First-principles data

PBE predicts that a neutral La-on-Al antisite defect in La2CrAlO6 [R-3, No. 148] (40-atom cell) has a total spin magnetic moment of the cell of 12 μ_B and a max. atomic spin moment ms of 2.186 μ_B. PBEsol predicts that a neutral Te vacancy in PbSnSTe [R3m] (28-atom cell) (remark: doubtful) has a total spin magnetic moment of the cell of 0.350 μ_B and a max. atomic spin moment ms of 0.041 μ_B. LDA gives a Bi-for-Te substitution (site 2 of 2) in Pb4SnSe3Te2 [Cm, No. 8] (1 in 6) (remark: doubtful) a total spin magnetic moment of the cell of 0.007 μ_B and a max. atomic spin moment ms of 0.001 μ_B. PBEsol gives a neutral Ga-on-Ta antisite defect in GaTaC2 [R3m, No. 160] (28-atom cell) (remark: doubtful) a total spin magnetic moment of the cell of 0.005 μ_B. PBEsol+D3(BJ) predicts that a neutral Ga vacancy defect in tetragonal AgGaS2 (32-atom cell) (remark: doubtful) has a total spin magnetic moment of the cell of 0.194 μ_B and a max. atomic spin moment ms of 0.027 μ_B. LDA predicts that a neutral N vacancy defect (site 1 of 4) in GeSi2N4 [Cc, No. 9] (28-atom cell) has a total spin magnetic moment of the cell of 1 μ_B and a max. atomic spin moment ms of 0.404 μ_B. BLYP gives an Al-for-Zn substitution (next to 1 S and 3 Se) in ordered ZnS0.5Se0.5 [P3m1, No. 156] (1 in 18) (remark: doubtful) a total spin magnetic moment of the cell of 0.000 μ_B and a max. atomic spin moment ms of 0.000 μ_B. PBEsol gives a Zn-for-Al substitution in LuGa2AlO6 [R3, No. 146] (1 in 4) a total spin magnetic moment of the cell of 1 μ_B and a max. atomic spin moment ms of 0.105 μ_B. PW91 predicts that a neutral Al vacancy defect in BAlP2 [R3m, No. 160] (28-atom cell) (remark: doubtful: the moment doesn't fit the electron count, so bands are partly filled on this k-mesh) has a total spin magnetic moment of the cell of 0.746 μ_B and a max. atomic spin moment ms of 0.139 μ_B. PBEsol gives S substituting for N (site 1 of 8) in Sn3Ge2SiN8 [Pm] (6.25% S) (remark: doubtful: the moment doesn't fit the electron count, so bands are partly filled on this k-mesh) a total spin magnetic moment of the cell of 0.541 μ_B and a max. atomic spin moment ms of 0.091 μ_B. PBE+D3(BJ) gives a neutral Cu interstitial defect in wurtzite BP (36-atom cell) (remark: doubtful) a total spin magnetic moment of the cell of 0.259 μ_B and a max. atomic spin moment ms of 0.012 μ_B. BLYP predicts that a neutral N vacancy defect (site 1 of 4) in Mg2SnSiN4 [Pc, No. 7] (32-atom cell) has a total spin magnetic moment of the cell of 0.999 μ_B and a max. atomic spin moment ms of 0.130 μ_B. PBE gives a neutral Cd vacancy in CdZn2S3 [P3m1] (24-atom cell) (remark: doubtful: the moment doesn't fit the electron count, so bands are partly filled on this k-mesh) a total spin magnetic moment of the cell of 0.776 μ_B and a max. atomic spin moment ms of 0.111 μ_B. optB88-vdW gives Cd substituting for Al (site 3 of 4) in Al4Se3S [P3m1] (1 in 16) (remark: doubtful: the moment doesn't fit the electron count, so bands are partly filled on this k-mesh) a total spin magnetic moment of the cell of 0.845 μ_B and a max. atomic spin moment ms of 0.055 μ_B. PBEsol predicts that a Ti-for-vanadium substitution in CoV2O6 [C2/m, No. 12] (1 in 6) (remark: doubtful) has a total spin magnetic moment of the cell of 10 μ_B and a max. atomic spin moment ms of 2.474 μ_B. PBEsol gives a Tl-for-Ba substitution in perovskite BaSnO3 (1 in 8) a total spin magnetic moment of the cell of 0.926 μ_B and a max. atomic spin moment ms of 0.297 μ_B. PBE predicts that a neutral Ga vacancy defect (site 1 of 3) in ordered Ga0.5Al0.5N [Cm, No. 8] (36-atom cell) has a total spin magnetic moment of the cell of 3 μ_B and a max. atomic spin moment ms of 0.227 μ_B. HSE06 predicts that a W-for-Nb substitution in Li2TaNbO6 [R3, No. 146] (1 in 4) (remark: doubtful) has a total spin magnetic moment of the cell of 0.500 μ_B and a max. atomic spin moment ms of 0.141 μ_B. PBE predicts that a C-for-N substitution (site 5 of 6) in InGa3Al2N6 [P3m1, No. 156] (1 in 18) (remark: doubtful: the moment doesn't fit the electron count, so bands are partly filled on this k-mesh) has a total spin magnetic moment of the cell of 0.750 μ_B and a max. atomic spin moment ms of 0.194 μ_B. LDA predicts that Ag substituting for Cd in H2CdO2 [P-3m1] (25% Ag) has a total spin magnetic moment of the cell of 1 μ_B and a max. atomic spin moment ms of 0.420 μ_B. LDA gives a neutral W vacancy in 2H-WSe2 [P63/mmc] (24-atom cell) (remark: doubtful: the moment doesn't fit the electron count, so bands are partly filled on this k-mesh) a total spin magnetic moment of the cell of 0.569 μ_B and a max. atomic spin moment ms of 0.095 μ_B. PBEsol+D3 gives a neutral N self-interstitial in AlN (under -0.5% of biaxial strain in the (0001) plane, 36-atom cell) a total spin magnetic moment of the cell of 1 μ_B and a max. atomic spin moment ms of 0.586 μ_B. PBE gives a Ge-for-Ga substitution in ordered Ga0.5Al1.5O3 [R3, No. 146] (1 in 4) a total spin magnetic moment of the cell of 1 μ_B and a max. atomic spin moment ms of 0.267 μ_B. PBEsol gives a neutral Al vacancy defect (site 2 of 3) in ordered In0.5Al1.5O3 [R3, No. 146] (40-atom cell) a total spin magnetic moment of the cell of 3 μ_B and a max. atomic spin moment ms of 0.231 μ_B. r2SCAN+D3(BJ) gives a Sb-for-Se substitution in ordered AlTe0.5Se0.5 [P63mc, No. 186] (1 in 8) a total spin magnetic moment of the cell of 1 μ_B and a max. atomic spin moment ms of 0.174 μ_B. PBEsol predicts that a neutral Mg vacancy defect in ordered Mg0.5Zn0.5O [R-3m, No. 166] (under -1.5% of biaxial strain in the (0001) plane ({111} on the underlying cubic axes), 28-atom cell) (remark: doubtful: the moment doesn't fit the electron count, so bands are partly filled on this k-mesh) has a total spin magnetic moment of the cell of 1.736 μ_B and a max. atomic spin moment ms of 0.148 μ_B. r2SCAN gives a neutral La-on-Hf antisite defect in KLaHf2O6 [I-42m, No. 121] (40-atom cell) a total spin magnetic moment of the cell of 1 μ_B and a max. atomic spin moment ms of 0.088 μ_B. LDA gives a neutral Co vacancy defect in KCoO2 [Cmme, No. 67] (32-atom cell) (remark: doubtful: the moment doesn't fit the electron count, so bands are partly filled on this k-mesh) a total spin magnetic moment of the cell of 1.222 μ_B and a max. atomic spin moment ms of 2.225 μ_B. PBEsol+U predicts that a neutral K vacancy defect in K2NiO2 [I4/mmm, No. 139] (under -1% of biaxial strain in the (001) plane, 25-atom cell) has a total spin magnetic moment of the cell of 11 μ_B and a max. atomic spin moment ms of 1.484 μ_B. AM05 gives a neutral Nb-on-La antisite defect in Ba2LaNbO6 [C2/m, No. 12] (40-atom cell) (remark: doubtful: the moment doesn't fit the electron count, so bands are partly filled on this k-mesh) a total spin magnetic moment of the cell of 0.883 μ_B and a max. atomic spin moment ms of 0.396 μ_B. r2SCAN gives an Ir substitutional in Ni (1 in 27) (remark: doubtful) a total spin magnetic moment of the cell of 19.43 μ_B. PBE gives a Ba-for-La substitution in LaYScAlO6 [R3, No. 146] (1 in 4) a total spin magnetic moment of the cell of 0.927 μ_B and a max. atomic spin moment ms of 0.083 μ_B.